DFT results

When an ordered In0.5Ga0.5P(100) slab [No. 31] (8.0 Å film) is calculated with DFT (PBEsol), the E_vac − E_VBM is 5.46 eV.